Simulation summary

formula	space group	case	functional	remark	result
Rh₃Ru	#221	at the lattice parameters of Rh₃Co	LDA	-	D(E) averaged from about 0.2 eV below to about 0.2 eV above EF 1.151 states/eV per atom; ⟨vF⟩ 5.356 10⁵ m/s
ordered In₀.₅Al₀.₅N	#156	+1.5% strain along [0001], no Poisson relaxation	vdW-DF-cx	-	effective mass of electrons 0.15 m0
O₂Sr	#63	uniaxial strain ε = +1.5% along [001]	PBEsol	-	strain-induced change in total energy 1.725 meV per atom; axial stress under uniaxial loading (tensile positive) 2.119 GPa
BCNa	#194	+1.5% isotropic strain within the (0001) plane	LDA	doubtful	static εr 12.0
AgMg₂Pt	#123	-	PET-MAD-S 1.6 (machine-learned potential)	-	atomic volume 16.7 Å^3/atom
PtS₃Se₃Ti₂	#156	-	HSE06+D3(BJ)	-	C33 53.25 GPa; C44 24.75 GPa; ν (Hill average) 0.218
SnAgIn	P4/nmm	-	r2SCAN	-	D(E) averaged from about 0.2 eV below to about 0.2 eV above EF 0.331 states/eV per atom; ħω_p (directional average) 7.016 eV; unscreened plasma energy in the basal plane 7.857 eV; Drude plasma frequency for light polarized along c 4.918 eV; product of resistivity and electron mean free path, averaged over directions 12.24 10⁻¹⁶ Ω m²; ab-plane ρ × λ 9.832 10⁻¹⁶ Ω m²
Al₃Cu₄Ti	#139	-	PBEsol	-	D(E) averaged from about 0.2 eV below to about 0.2 eV above EF 0.549 states/eV per atom
CdMgSTe	Pmm2	-	PBEsol	without LO-TO splitting	highest Γ-point phonon frequency 320 cm⁻¹
Ge₂LaMnPd	#119	-	GAM	-	D(E) averaged from about 0.2 eV below to about 0.2 eV above EF 0.452 states/eV per atom; electron spin polarization in an energy window around EF -14.03 %; maximum local spin moment 3.914 Bohr magnetons
In₂Mg₂O₅	#160	-	PBEsol	without LO-TO splitting	highest Γ-point phonon frequency 667 cm⁻¹
Rh5Pd	P4/mmm	-	MS-PBEl	-	atomic volume 13.8 Å^3/atom
AuNTi₃	#221	+3% isotropic strain within the (001) plane	MS1	-	D(E) averaged from about 0.2 eV below to about 0.2 eV above EF 0.545 states/eV per atom; electron spin polarization in an energy window around EF 38.76 %; maximum local spin moment 0.415 Bohr magnetons; strain-induced change in total energy 17.60 meV per atom; ⟨σ∥⟩ (tension positive) 8.226 GPa
Cl₂LiO₄Sb₃	#38	+2% isotropic strain within the (100) plane	PBEsol	without LO-TO splitting	highest Γ-point phonon frequency 556 cm⁻¹
Hf5BN4	I4/m	-	PET-OMAD-S (machine-learned potential)	-	C44 127.0 GPa; ν (Hill average) 0.234; longitudinal wave velocity of the polycrystalline aggregate 5.734 km s⁻¹; aggregate shear-wave velocity VS 3.381 km s⁻¹; Debye temperature from elastic wave velocities 489.6 K
CoCu₂Ni	#123	-	LDA	-	E_f 0.16 eV/atom
Cu2ZnSiS2Se2	Fmm2	-2% biaxial strain in the (001) plane	PBEsol	-	strain-induced change in total energy 4.782 meV per atom; ⟨σ∥⟩ (tension positive) -2.039 GPa
Cu₃Ir₃V₂	#187	at the lattice parameters of V₂Ru₃Ir₃	r2SCAN	-	ρ(300 K) 45.9 uOhm cm
CuIn₄Ni	#97	-	PBEsol	without LO-TO splitting	highest Γ-point phonon frequency 192 cm⁻¹
L12 Ag3Mg	Pm-3m	-	r2SCAN	-	E_f -0.12 eV/atom
ZnAlGaO4	Imma	-	r2SCAN+D4	-	E_f -2.50 eV/atom
Bi₃O₂S₃	#139	+1.6% isotropic strain within the (001) plane	r2SCAN+D4	-	strain-induced change in total energy 6.442 meV per atom; ⟨σ∥⟩ (tension positive) 3.061 GPa
Ca₂Rh₃Zn	#166	-	AM05+SOC	-	D(E) averaged from about 0.2 eV below to about 0.2 eV above EF 0.839 states/eV per atom
Ga₂InSb₃	#20	-	HSE06	-	theoretical E_gap 0.50 eV
SrCoF6	R-3m	+0.75% uniaxial strain along [1-100]	r2SCAN	without LO-TO splitting	highest Γ-point phonon frequency 584 cm⁻¹
Mo₅Nb₂Ti	#139	-	HSE06	-	D(E) averaged from about 0.2 eV below to about 0.2 eV above EF 0.666 states/eV per atom
CaK₂O₄Pb	#10	-	GW (G0W0@r2SCAN)	-	theoretical E_gap 2.78 eV
AlSSi	#12	-	HSE06	-	theoretical E_gap 1.53 eV
GeHfO₈Si₂	#71	-	LDA	-	atomic volume 9.3 Å^3/atom
YScAg2	Fm-3m	-	PET-OMat-S (machine-learned potential)	-	atomic volume 22.3 Å^3/atom
InMn	#191	-	MS1	-	theoretical E_gap 0.00 eV
ordered AuIn₀.₅Ga₀.₅S₂	#82	-	HSE06	-	theoretical E_gap 0.68 eV